compound	symmetry	case	theory	remark	result
monoclinic HfVO4	Pc, no. 7	+2% biaxial strain in (001), no Poisson relaxation	DFT (PBEsol)	-	net moment 0.17 μB per atom
Sb2Te3	-	sheet, -3% biaxial strain in its plane	DFT (PBE)	-	lowest optical phonon at the zone centre (negative if imaginary) 45.30 cm⁻¹
monoclinic In2GeSiO7	Cm, no. 8	-	r2SCAN meta-GGA	-	lowest optical phonon at the zone centre (negative if imaginary) 103.8 cm⁻¹
BaPbZr2O6	Pmm2	-	TPSS	doubtful: it includes the strain energy of another functional's geometry	energy of formation -2.94 eV per atom